Task: estimate the DFT-HSE06 result for a vacancy of Si next to interstitial H in 3C-SiC (space group F-43m) (3C polytype, charge -1, spin 1, about C3v symmetry, nucleus: C with 3 Si at 1.83 Å, with the most spin, mean of 3 alike).
Answer: ¹³C isotropic hyperfine parameter a_iso 61.6 MHz, axial component b of the carbon-13 hyperfine tensor (A∥ = a + 2b) 23.2 MHz, Voronoi atomic spin population ρ 0.522 electrons, atomic s spin population ρs (PAW sphere) 0.026 electrons and p contribution to the site's PAW-sphere spin magnetisation 0.267 electrons

Q: What does DFT-HSE06 give for Cl on C's site in C (space group Fd-3m) (charge 0, spin 3/2, about C2v symmetry, nucleus: C with 4 C at 1.52 to 1.55 Å, 2.3 Å from the atom with the most spin, mean of 2 alike) (remark: the ground state is unsure)?
A: The ¹³C isotropic hyperfine parameter a_iso is 9.13 MHz, the axial component b of the carbon-13 hyperfine tensor (A∥ = a + 2b) is 0.78 MHz, the Voronoi atomic spin population ρ is 0.022 electrons, the atomic s spin population ρs (PAW sphere) is 0.004 electrons and the p contribution to the site's PAW-sphere spin magnetisation is 0.008 electrons.